clean cobalt (0001) surface, (1-ethyl-1,4-cyclohexadiene)(ethylbenzene)ruthenium adsorbed, 1.47 nm² cell
functional: r2SCAN+rVV10
remark: the adsorbed molecule has a nearly broken bond
minimum Ru(molecule)–Co(surface) distance: 2.40 Å
minimum C(molecule)–Co(surface) distance: 2.06 Å
relative lengthening of the molecule's most elongated Ru-C bond upon adsorption: 108 %
net QTAIM (Bader) charge of the adsorbed species: -0.72 e